At the r2SCAN level, Ca2Au6Zn3 (space group R-3c, no. 167) shows an unscreened plasma energy of the conduction electrons of 4.59 eV, an unscreened plasma energy (minimum over polarisation directions) of 4.33 eV, a localized surface plasmon resonance quality factor −ε_1/ε_2 at 633 nm of 0.63, a solar absorptance at zero transmittance of 29 %, a visible light transmission (VLT) through a 10 nm film of 27 % and a width of the hyperbolic frequency range of 0.00 eV.
According to r2SCAN, Sc3RhGa3Sn2 (space group P-62m) has an unscreened plasma energy of the conduction electrons of 2.97 eV, a lowest volume plasmon energy E_p of 14.75 eV, a solar absorptance at zero transmittance of 49 %, a visible light transmission (VLT) through a 10 nm film of 21 %, a width of the hyperbolic frequency range of 0.00 eV and an average interband dielectric loss factor ε″ over the 800–2500 nm band of 17.